tetragonal Ti3N5 (titanium nitride) (P4/mmm) was studied in PBEsol, where its crystal density equals 4.32 g/cm3, its ΔE vs. competing phases equals 106 meV per atom and its DOS at the Fermi level equals 0.45 per eV per atom.
Within r2SCAN, orthorhombic Y2Zr6O15 (yttrium zirconium oxide) (Amm2) is found to have a crystal density of 5.79 g/cm3 and a cohesive energy per atom of 7.43 eV/atom.
Within r2SCAN, tetragonal ClO4Sb2Y (P4212) is found to have a crystal density of 5.36 g/cm3, a ΔE vs. competing phases of -39 meV per atom and a cohesive energy per atom of 4.97 eV/atom.
Within r²SCAN+rVV10, monoclinic K2S7Sb4 (C2/c) is found to have a crystal density of 3.75 g/cm3, a ΔE vs. competing phases of -5 meV per atom and a cohesive energy per atom of 3.33 eV/atom.
Within r2SCAN, rhombohedral Li2PtAl3O6 (lithium platinum aluminum oxide) (R-3m) is found to have a crystal density of 6.08 g/cm3, a ΔE vs. competing phases of 10 meV per atom, a cohesive energy per atom of 5.77 eV/atom and a DOS at the Fermi level of 0.04 per eV per atom.
Within PBEsol, Sc3Zn2Al6Ge (Pmmm) is found to have a crystal density of 4.18 g/cm3, a ΔE vs. competing phases of 11 meV per atom and a DOS at the Fermi level of 0.36 per eV per atom.
In2MoO6 (Pbcn) was studied in r2SCAN, where its crystal density equals 6.44 g/cm3, its ΔE vs. competing phases equals 47 meV per atom and its cohesive energy per atom equals 4.96 eV/atom.
Within r²SCAN+U, monoclinic Cu3VO4 (copper vanadium oxide) (Cm) is found to have a crystal density of 5.51 g/cm3.
Within r²SCAN+rVV10, sulvanite-type Cu3Te4V is found to have a crystal density of 6.25 g/cm3, a ΔE vs. competing phases of -28 meV per atom and a cohesive energy per atom of 3.69 eV/atom.
monoclinic Sc3S4 (scandium sulfide) (C2/m) was studied in r²SCAN+rVV10, where its crystal density equals 3.07 g/cm3, its ΔE vs. competing phases equals 47 meV per atom, its cohesive energy per atom equals 5.74 eV/atom and its DOS at the Fermi level equals 0.38 per eV per atom.
tetragonal ordered Zr0.75Ti0.25N (I4/mmm) was studied in r2SCAN, where its crystal density equals 6.81 g/cm3, its ΔE vs. competing phases equals 60 meV per atom, its cohesive energy per atom equals 7.00 eV/atom and its DOS at the Fermi level equals 0.38 per eV per atom.
Within r²SCAN+rVV10, rhombohedral AgCl2H (R3m) is found to have a crystal density of 3.45 g/cm3, a ΔE vs. competing phases of 66 meV per atom and a cohesive energy per atom of 2.62 eV/atom.
Within r2SCAN, CuAsSe (Pnma) is found to have a crystal density of 5.62 g/cm3, a cohesive energy per atom of 3.27 eV/atom and a DOS at the Fermi level of 0.09 per eV per atom. In experiments on CuAsSe (Pbcn), the density is 5.5 g/cm³ (single crystal, measured density).
cubic ordered CoGa0.25Al0.75 (Im-3m) was studied in r2SCAN, where its crystal density equals 7.00 g/cm3, its ΔE vs. competing phases equals 2 meV per atom, its cohesive energy per atom equals 4.51 eV/atom and its DOS at the Fermi level equals 0.20 per eV per atom.
Fe5Co4Al (P4/m) was studied in r2SCAN, where its crystal density equals 7.90 g/cm3, its ΔE vs. competing phases equals 15 meV per atom, its cohesive energy per atom equals 4.82 eV/atom and its DOS at the Fermi level equals 0.36 per eV per atom.
Within r2SCAN, rhombohedral C2LiO2Ti3 (R-3m) is found to have a crystal density of 4.45 g/cm3, a ΔE vs. competing phases of -6 meV per atom, a cohesive energy per atom of 6.53 eV/atom and a DOS at the Fermi level of 0.14 per eV per atom.
rhombohedral CHf3KN4Y (R3m) was studied in r2SCAN, where its crystal density equals 8.82 g/cm3, its ΔE vs. competing phases equals 48 meV per atom and its cohesive energy per atom equals 6.63 eV/atom.
monoclinic AlN3OSi2 (P21/m) was studied in r2SCAN, where its crystal density equals 3.11 g/cm3, its ΔE vs. competing phases equals 68 meV per atom and its cohesive energy per atom equals 6.03 eV/atom. As measured, AlN3OSi2 (β, P63/m) has a density of 3.112 g/cm³ (calculated from lattice parameters).
Within r2SCAN, hexagonal C2SiW (P63/mmc) is found to have a crystal density of 10.64 g/cm3, a cohesive energy per atom of 6.72 eV/atom and a DOS at the Fermi level of 0.043 per eV per atom.
Within r²SCAN+rVV10, CsPbF3 (R3c) is found to have a crystal density of 6.15 g/cm3, a ΔE vs. competing phases of 8 meV per atom and a cohesive energy per atom of 4.05 eV/atom. Measurements on CsPbF3 (Pm-3m) find a density of 6 g/cm³.
rhombohedral Pb4Bi2Te (lead bismuth telluride) (R-3m) was studied in r2SCAN, where its crystal density equals 9.27 g/cm3, its ΔE vs. competing phases equals 31 meV per atom and its DOS at the Fermi level equals 0.06 per eV per atom.
Within r2SCAN, triclinic BC14NSi16 (P1) is found to have a crystal density of 3.20 g/cm3, a ΔE vs. competing phases of 50 meV per atom and a cohesive energy per atom of 6.31 eV/atom.
Within optB86b-vdW, rhombohedral RuB2 (ruthenium boride) (R-3m) is found to have a crystal density of 7.60 g/cm3 and a DOS at the Fermi level of 0.537 per eV per atom. In experiments on RuB2 (Pmmn), the density is 7.567 g/cm³ (X-ray).
Within r²SCAN+U, NaPb2Mn2V3O12 (I41/acd) is found to have a crystal density of 5.58 g/cm3 and a ΔE vs. competing phases of -16 meV per atom.
hexagonal CaScB4 (calcium scandium boride) (P6/mmm) was studied in r2SCAN, where its crystal density equals 3.21 g/cm3, its cohesive energy per atom equals 5.71 eV/atom and its DOS at the Fermi level equals 0.181 per eV per atom.
Within r2SCAN, monoclinic Bi8Co5CuIr4Sn2Zr10 (P2) is found to have a crystal density of 10.51 g/cm3 and a cohesive energy per atom of 5.16 eV/atom.
cubic ZnPd3Se4 (zinc palladium selenide) (P-43n) was studied in r2SCAN, where its crystal density equals 7.29 g/cm3, its ΔE vs. competing phases equals 20 meV per atom and its cohesive energy per atom equals 3.47 eV/atom.
Within r²SCAN+U+rVV10, BeTiCl4 (Cmcm) is found to have a crystal density of 2.61 g/cm3.
Within r2SCAN, trigonal CuPd2Ir3O6 (copper palladium iridium oxide) (P-3m1) is found to have a crystal density of 10.53 g/cm3, a ΔE vs. competing phases of 211 meV per atom, a cohesive energy per atom of 4.73 eV/atom and a DOS at the Fermi level of 0.13 per eV per atom.
tetragonal In2O10Sb3 (P-421m) was studied in PBEsol, where its crystal density equals 6.65 g/cm3, its ΔE vs. competing phases equals 34 meV per atom and its DOS at the Fermi level equals 0.09 per eV per atom.
Within r²SCAN+rVV10, tetragonal Co2Al2Ge (cobalt aluminum germanide) (P-4c2) is found to have a crystal density of 6.28 g/cm3, a cohesive energy per atom of 4.48 eV/atom and a DOS at the Fermi level of 0.282 per eV per atom.
Within r2SCAN, BaBi4Ti2Sn2O15 (Cmc21) is found to have a crystal density of 7.79 g/cm3, a ΔE vs. competing phases of 52 meV per atom and a cohesive energy per atom of 5.00 eV/atom.